Task: estimate the r2SCAN+rVV10 result for the reaction O-SiH3* + H2O → O-SiH2(OH)* + H2 (co-reactant's ligand exchange; following O-H* + SiH3(NiPr2) → O-SiH3* + HNiPr2; the grafted Si is bonded to two O of the surface) on monoclinic HfO₂(-111) hydroxylated to 2.3 terminal OH/nm² and 2.3 bridging OH/nm² (lateral cell size 1.31 nm²).
Answer: μ_after − μ_before for the surface in this step (per cell, outward component, without any gaseous product) 0.16 e Å

Q: What does ωB97M-V//r2SCAN+rVV10 give for the reaction Zr* + F* + HBr(g) → ZrBr* + HF(g) at the added Zr atom (originally bonded to 6 F) on β-ZrF₄(100) carrying one extra ZrF₄ formula unit (A = 1.54 nm² per surface cell) (remark: not checked against measurements)?
A: The ligand uptake energy (negative = exothermic) is 0.30 eV.

Q: What does LDA give for Y,Cl-codoped t-ZrO₂ (P42/nmc) with 6.25% Y on the cation sublattice and 3.12% Cl on the anion sublattice (cell and ions relaxed to zero stress, single Zr₃₀Y₂O₆₂Cl₂ SQS cell) (remark: not checked against measurements)?
A: The calculated VBM–CBM gap (counting any defect levels) is 3.48 eV.

Q: What does transition-state theory on HSE06-D3(BJ)//r2SCAN+rVV10 give for the ligand transfer F* + TiCl4 → Cl* + TiFCl3, which hands Cl to a top La atom (originally bonded to 9 F; already with 1 Cl in place of as many F) on LaF₃ surface with (0001) orientation (A = 1.33 nm² per surface cell) (remark: r2SCAN+rVV10 missed its lab check on barriers; a lower path may exist; other bonds change too; the products lie above the transition state)?
A: The log10 of the surface reaction rate constant in s⁻¹ at 150 °C, from the adsorbed state is 6.9, the log10 of the surface reaction rate constant in s⁻¹ at 250 °C, from the adsorbed state is 7.9 and the log10 of the surface reaction rate constant in s⁻¹ at 350 °C, from the adsorbed state is 8.6.

Q: What does r²SCAN give for Mo on Al's site in α-Al2O3 in R-3c (net spin 1 μB at charge +2 and 2 μB at charge +1) (remark: such values missed their lab check)?
A: The luminescence band width at 0 K for capture of an electron by the defect with charge +2 is 0.74 eV.

Task: estimate the GGA-PBEsol result for migration of the In(Zr)–Va(Zr) pair in rock-salt ZrN (path: the lowest for long-range travel) (remark: not checked against measurements).
Answer: migration barrier 4.46 eV

Q: What does HSE give for an O vacancy with added 2 F near the interface of SiO2 on Si0.75Ge0.25(001) strained to Si (within non-crystalline SiO₂, 1.8 Å from interface no. 1) (remark: one site in one model; its depth differs with its charge)?
A: The net spin polarization N↑ − N↓ in charge state 0 is 0.00 μB.

Task: estimate the r²SCAN result for an O atom (bonded to 1 In and 2 Ga; 3.94 Å from the defect) at an O vacancy holding one H (charge +1; as H on metal; the missing O was bonded to 3 Ga; nearest metals Ga at 1.9 Å, Ga at 1.9 Å, Ga at 2.6 Å, In at 3.2 Å and Ga at 3.3 Å) in amorphous indium gallium oxide with an atomic In:Ga ratio of 1:2 (remark: not checked against measurements; a learned potential made the glass; without the cell's charged background, about 0.2 eV higher per unit of positive charge; with the core hole its sign may differ).
Answer: initial-state oxygen 1s core-electron binding energy minus its mean value in the film without defects -0.24 eV and initial-state O 1s core-level binding energy shift relative to the same atom in the defect-free structure -0.02 eV

Task: estimate the r2SCAN on HSE06 geometries result for the Al–H complex (Al(Ge)–Hᵢ) in hexagonal GeO₂ (charge +1, spin 1/2, about C1 symmetry, nucleus: Ge with 4 O at 1.72 to 1.83 Å, 1.83 Å from the atom with the most spin) (remark: HSE06, which gave the structure, may spread the hole too far; the isotropic part lacks core polarization).
Answer: isotropic ⁷³Ge hyperfine constant 11.6 MHz and ⁷³Ge anisotropic hf coupling A_aniso (A∥ = A_iso + 2A_aniso) 0.34 MHz

Task: estimate the LAK on r2SCAN geometries result for a Ga atom (bonded to 4 O; 2.07 Å from the defect) at an O vacancy holding one H (charge +1; as H on metal; the missing O was bonded to 2 Ga and 1 Zn; nearest metals Ga at 1.5 Å, Ga at 2.1 Å, Zn at 2.3 Å, Ga at 3.3 Å and Ga at 3.4 Å) in amorphous gallium zinc oxide with an atomic Ga:Zn ratio of 1:1 (remark: such values missed their lab check; a learned potential made the glass).
Answer: ⁷¹Ga C_Q 20.1 MHz

Task: estimate the LAK with a full core hole on r2SCAN geometries result for an O atom (neighbours Ga at 1.86 Å (which has 4 O), Ga at 1.86 Å (4 O), Ga at 1.90 Å (4 O)) in amorphous Ga-Zn oxide (Ga:Zn = 5:1) (defect-free, quenched sample 7, 1 eV broadening, energy scale calibrated to ZnO's measured peak) (remark: not checked against measurements; a learned potential made the glass).
Answer: X-ray absorption cross section at the single peak of the oxygen K edge 1.23 Mb

Task: estimate the ωB97M-V/SMD//B3LYP-D4 result for the second transition state in the aqueous cleavage of the Si-F bond of Si(OH)3-F by water (1 further explicit water, in pure water, associative path; at this point: Si-F breaks and 2 H transfers).
Answer: WBI(Si–F_leaving) 0.29, intrinsic atomic orbital partial charge on the central silicon atom 1.92 e and IAO partial charge of the leaving fluorine atom -0.62 e

Task: estimate the HSE result for a Sc dopant on a Sn site in rutile SnO₂ in P4₂/mnm, #136 (charge +1, spin 1, about C2v symmetry, nucleus: Sn with 6 O at 2.04 to 2.07 Å, 4.73 Å from the atom with the most spin, mean of 2 alike) (remark: the isotropic part lacks core polarization).
Answer: a_iso(¹¹⁹Sn) 5.63 MHz and ¹¹⁹Sn dipolar hyperfine coupling T (A∥ = a_iso + 2T) 0.08 MHz

Q: What does RPBE//rev-vdW-DF2 give for RuO₄(ads) → RuO₃(ads) + O(ads) on Ru(10-15) at a Si precoverage of 5.9 nm⁻² (lateral cell area: 1.35 nm²) (remark: the barrier may be far too high, as the top wasn't joined to the reactant; no saddle, as the path falls straight to the products)?
A: The E_max(proposed path) − E(adsorbed reactant) is 0.48 eV and the barrier along the proposed path, relative to the gas-phase reactant is -4.24 eV.

Task: estimate the r2SCAN ΔSCF on r2SCAN+rVV10 geometries result for a C atom (bonded to 3 H and N; one of 8 alike) of intact adsorbed Sn(NMe2)4 on clean Ge(100)-p(2×2) with buckled dimers (0.78 nm⁻² coverage) (remark: not checked against measurements; at best metastable, as a reacted form is lower; less sure, as electrons probably drifted into a level that the hole pulls down).
Answer: ΔBE(C 1s) relative to C bound to 3 H and N in TDMASn vapor 0.13 eV and final-state (screening) part of the C 1s shift relative to C bonded to 3 H and N in gaseous Sn(NMe2)4 -1.39 eV

Q: What does RPBE//rev-vdW-DF2 give for the reaction SiH3N(CH3)2* → N(CH3)2* + SiH3* on Si-terminated MnP-type RhSi(011) (axes b < a < c) precovered with 10.1 F per nm² (lateral cell area: 1.58 nm²) (remark: the layer has a lower arrangement that the search missed; the barrier may be far too high, as the path may not begin at the reactant's lowest pose; the surface itself rearranges; counts from the reactant's rearranged layer; the top may be too high, as its layer is in a higher form than the reactant's; may include a further rebuilding of the surface; any barrier to entering the layer is left out; only an estimate, as no saddle converged; further bonds break past the saddle)?
A: The saddle-point energy with respect to the gaseous reactant is 0.64 eV.